Simulation summary

Crystal	Case	Theory	Remark	Energy change on moving the solute from a substitutional site in bulk Rh to the most stable segregation site [eV]
Cr at the Rh Σ3 (112)[1-10] symmetric tilt GB (fcc)	one solute atom per 0.71 nm²	RPBE	the same calculation in r2SCAN missed its lab check	0.02